Simulation summary

Q: What does B2GP-PLYP-D3(BJ)//ωB97X-D3(BJ) give for dissociative electron ionisation of isolated IrO2(OH) (products: IrO2, OH⁺, 2 e⁻) (remark: not checked against measurements)?
A: The thermodynamic threshold energy at 0 K is 16.57 eV.

Task: estimate the ωB97M-V/SMD//B3LYP-D4 result for the aqueous cleavage of the Si-O bond of Si(CH3)(OH)2-OSiH3 (a cluster model of a low-k organosilicate) by water (helped by H2SO4) (3 further explicit waters, etchant at 1 mol/L, its parts already together, associative path) (remark: this method missed its lab check).
Answer: gas-phase electronic energy component of the Gibbs free energy of activation at 25 °C -41.3 kJ mol⁻¹, implicit solvation contribution to the free energy barrier at 25 °C 57.1 kJ mol⁻¹, zero-point vibrational energy (ZPVE) contribution to the Gibbs energy of activation at 25 °C 5.0 kJ mol⁻¹, thermal enthalpy term ΔH‡_therm of the Gibbs energy of activation at 25 °C -0.8 kJ mol⁻¹ and -TΔS term in the Gibbs free energy barrier at 25 °C 56.3 kJ mol⁻¹

Task: estimate the LAK + Boltzmann transport result for Al/Ni-terminated Cmmm Ni5Al3(110) with a flat, clean surface (primitive surface cell, with the a axis shorter than b) (remark: the same calculation in r2SCAN missed its lab check on pure metals).
Answer: non-specularity 1 − p of electron scattering (0 if specular) 0.937, dρ/d(1/t) per surface in the thick-film limit, averaged over transport directions 23.53 μΩ cm nm, (ρ − ρ_bulk)·d per surface of a thick film, current parallel to [001] 16.24 μΩ cm nm, (ρ − ρ_bulk)·d per surface of a thick film, current parallel to [1-10] 30.98 μΩ cm nm, pre-relaxation diffuseness 1 - p of electron scattering (0 if perfectly specular) 0.923 and excess resistivity × film thickness per surface, thick-film limit, assuming completely diffuse surface scattering 25.10 μΩ cm nm

Task: estimate the PBEsol ΔSCF on r²SCAN+rVV10 geometries result for a C atom (bonded to 3 H and C) of intact adsorbed EtI on bare Cu(111) (coverage 1.14 per nm²) (remark: its lab check passed, but had no case like this).
Answer: C 1s core-electron binding energy (CEBE) from EF on a scale anchored to one measured line 285.00 eV

Task: estimate the HSE06-D3(BJ)//r²SCAN+rVV10 result for the etch step (*O)2SiF2 + HF(g) → (*O)SiF3 + *OH (HF breaking the Si-O back bond) on α-quartz SiO2(0001) surface with 9.7 F atoms/nm² (computational cell spanning 1.44 nm² in the surface plane) (remark: not checked against measurements).
Answer: adsorption energy E_ads before reaction (negative = exothermic) -0.23 eV, product energy minus the sum of the isolated reactant energies 0.03 eV and reaction energy from separated reactants to product at the most favorable site found -0.28 eV

Q: What does r²SCAN+rVV10 give for an unsupported (010) nanosheet comprising 12 cationic layers of m-ZrO2 (P21/c) (uncovered surfaces) (remark: not checked against measurements; the k-mesh can miss a band edge)?
A: The χ (bulk CBM, two-surface average) is 3.91 eV.

Q: What does harmonic transition-state theory on rev-vdW-DF2 give for the dissociation of adsorbed CHOH into adsorbed HCO and H on Mo/N-terminated β-Mo2N(001) (remark: this method missed its lab check on barriers; the program warned about an electronic state)?
A: The 200 °C forward rate constant, log10(k/s⁻¹) is 7.9, the 300 °C forward rate constant, log10(k/s⁻¹) is 8.8 and the 400 °C forward rate constant, log10(k/s⁻¹) is 9.4.

Task: estimate the r²SCAN result for an O atom (neighbours Zn at 1.93 Å (which has 3 O), In at 2.06 Å (5 O), Zn at 2.08 Å (4 O); 2.64 Å from the defect) at an O vacancy (charge +1; the missing O was bonded to 3 In and 1 Zn; nearest metals Zn at 1.8 Å, In at 2.1 Å, In at 2.1 Å, In at 2.9 Å and In at 3.1 Å) in non-crystalline In-Zn oxide of metal composition In:Zn = 1:1 (remark: not checked against measurements; a learned potential made the glass; it may ionize in a larger cell; this form is never the stable one in HSE06).
Answer: isotropic ¹⁷O hyperfine constant a_iso -30.5 MHz, smallest-magnitude principal value of the ¹⁷O hyperfine tensor -17.0 MHz, intermediate-magnitude principal value of the ¹⁷O hyperfine tensor -17.3 MHz and ¹⁷O HFC tensor principal value of greatest magnitude -57.1 MHz

Task: estimate the rev-vdW-DF2//r²SCAN+rVV10 result for atomic N adsorbed on 4H-SiC(0001), with one H on each top Si atom (coverage 1.02 per nm², reacted: NH (with H from the surface, on Si)) (remark: not checked against measurements; other products may be lower).
Answer: reactive adsorption energy from the gas (negative if exothermic) -3.80 eV

Q: What does r²SCAN-D4//ωB97X-D3(BJ) give for the post-reaction complex of the ligand exchange TaCl5 + AlI3 → TaCl4I + AlClI2 in the gas phase (total electron spin 0) (remark: not checked against measurements)?
A: The enthalpy relative to the separated reactants at 298 K is -77.5 kJ mol⁻¹.

Q: What does HSE06 give for aluminum-doped HfO2 in the polar Pca2_1 phase, Al on 12.5% of cation sites with compensating V_O on 3.12% of O sites (no applied stress, one SQS realization with cell contents Hf28Al4O62) (remark: not checked against measurements; a more distorted form of the stress-free polar phase is lower)?
A: The average ion-clamped dielectric constant ε∞ is 4.20.

Task: estimate the detailed balance with unit sticking on optB88-vdW//rev-vdW-DF2 result for MoOF3(ads) on Mo(111) (remark: the same calculation in rev-vdW-DF2 missed its lab check on binding energies; some starts fell apart, so it may be short-lived).
Answer: log10 of the thermal desorption rate constant k_des in s⁻¹ at 200 °C -39.7, log10 of the thermal desorption rate constant k_des in s⁻¹ at 300 °C -29.4 and log10 of the thermal desorption rate constant k_des in s⁻¹ at 400 °C -22.2

Q: What does HSE06 on r²SCAN geometries give for an In atom (bonded to 6 O; 4.00 Å from the defect) at an O vacancy holding two H (charge +2; as one H on metal and a hydroxyl; the missing O was bonded to 3 In and 1 Zn; nearest metals Zn at 1.9 Å, In at 2.0 Å, In at 2.3 Å, In at 2.9 Å and Zn at 3.7 Å) in amorphous In-Ga-Zn oxide (In:Ga:Zn = 1:1:2) (remark: such values missed their lab check, which had only other elements; a learned potential made the glass)?
A: The ¹¹⁵In NQCC (C_Q) is 202 MHz.

Task: estimate the r²SCAN+rVV10 result for the etch step (*Si)Si(OH)3 → *Si(OH) + Si(OH)2(g) (Si(OH)2 leaving) on hydrogen-terminated silicon (111) with one Si-H bond per top-layer atom (computational cell spanning 1.15 nm² in the surface plane).
Answer: change in outward dipole moment per cell after the reaction step and removal of any gaseous product, relative to the surface before the step 0.01 e Å

Task: estimate the r²SCAN-D4//ωB97X-D3(BJ) result for gaseous SnMeI3 (name: triiodo(methyl)tin) (remark: not checked against measurements; probably a little low, as the bonds to iodine come out too short).
Answer: EA (vertical) 1.05 eV and vertical electron detachment energy of the anion 2.86 eV

Task: estimate the DLPNO-CCSD(T)/CBS//B3LYP-D4 plus ωB97M-V/SMD solvation with no outer waters result for the aqueous equilibrium [Zn(H2O)6]²⁺ + Br⁻ ⇌ [ZnBr(H2O)5]⁺ + H2O (remark: the same calculation in ωB97M-V/SMD missed its lab check; the method's mean absolute error on like measurements is 9.5 log units).
Answer: binding constant expressed as log10 K at 25 °C 6.7

Task: estimate the r²SCAN+rVV10 result for SiMe4 adsorbed on Ge(100)-(2×1), with one Cl on each dimer atom (undissociated, 0.78 molecules/nm²).
Answer: surface preparation energy (distortion to the adsorption geometry) 0.00 eV, E(adsorbate in adsorbed geometry) − E(relaxed free adsorbate) 0.00 eV, adsorbate-slab interaction energy, excluding deformation energies -0.28 eV and non-local van der Waals contribution to the adsorption energy -0.21 eV

Q: What does B2GP-PLYP-D3(BJ)//ωB97X-D3(BJ) give for electron-attachment-induced PH3 loss from gas-phase BH(PH3) giving BH⁻ (remark: not checked against measurements)?
A: The thermodynamic threshold energy at 0 K is 0.77 eV.

Q: What does r²SCAN give for Sn-doped Pbcn HfO2 (37.5 cat.% Sn) (no applied stress, one SQS realization with cell contents Hf20Sn12O64) (remark: not checked against measurements)?
A: The short lattice constant of the pseudocubic cell is 4.863 Å, the second-longest pseudocubic lattice parameter is 5.216 Å and the longest pseudocubic axis is 5.731 Å.

Q: What does transition-state theory on r²SCAN+rVV10 (no better than guessing on published processes) give for the initial uptake of bis(ethylcyclopentadienyl)ruthenium after the inhibitor 2,2,6,6-tetramethyl-3,5-heptanedione (enol) (100 Pa; a full layer wherever it stays) on clean Ru(0001) compared with amorphous SiO2 with an OH density of 4.1 nm⁻² (precursor gas at 10 Pa) (remark: this method missed its lab check on sticking probabilities; first steps on ideal surfaces, not a film's selectivity; one patch of a glass that a learned potential made; the slab has a lower form; this approach missed its lab check on selectivity; uptake on Ru(0001) is rough; uptake on SiO2 may be too low)?
A: The log10 of the uptake rate ratio of Ru(0001) to SiO2 at 250 °C is 19.3 and the log10 of the uptake rate ratio of Ru(0001) to SiO2 at 350 °C is 16.1.

Q: What does r²SCAN-D4//ωB97X-D3(BJ) give for the gas-phase dissociative electron attachment e⁻ + SnH(OMe) → Sn(OMe) + H⁻ (remark: not checked against measurements)?
A: The thermodynamic threshold energy at 0 K is 1.93 eV.

Task: estimate the harmonic transition-state theory on optB88-vdW//rev-vdW-DF2 result for the elementary step Ta(CH3)Cl4(ads) + H(ads) → TaCl4(ads) + CH4(ads) on the Al-terminated (110) surface of Al3Ta (remark: the same calculation in rev-vdW-DF2 missed its lab check on barriers; a lower minimum lies just before the saddle).
Answer: log10 of the forward reaction rate per site in s⁻¹ at unit coverages and 200 °C 6.9, log10 of the forward reaction rate per site in s⁻¹ at unit coverages and 300 °C 7.8 and log10 of the forward reaction rate per site in s⁻¹ at unit coverages and 400 °C 8.5

Q: What does r²SCAN+rVV10 give for N2O adsorbed on the clean InP(110) surface (undissociated, 0.68 molecules/nm²) (remark: at best metastable, as a reacted form is lower in r2SCAN+rVV10)?
A: The surface preparation energy (distortion to the adsorption geometry) is 0.01 eV, the E(adsorbate in adsorbed geometry) − E(relaxed free adsorbate) is 0.00 eV, the adsorbate-slab interaction energy, excluding deformation energies is -0.40 eV, the non-local van der Waals contribution to the adsorption energy is -0.14 eV, the change in zero-point energy upon adsorption is 0.02 eV and the highest harmonic vibrational frequency of the adsorbate is 2370 cm^-1.

Q: What does rev-vdW-DF2 on r²SCAN+rVV10 geometries give for Zn single atom on suspended monolayer h-BN with a single V_N defect (remark: the same calculation in r2SCAN+rVV10 missed its lab check)?
A: The binding strength at the deepest site, measured from the isolated atom (positive if bound) is 0.31 eV, the transition-state energy relative to the isolated atom, for passage through the sheet is 3.29 eV, the energy at the most stable site relative to an adatom on the pristine sheet is -0.19 eV and the energy difference between the penetration transition state and an adatom on the pristine sheet, positive if the transition state is higher is 3.41 eV.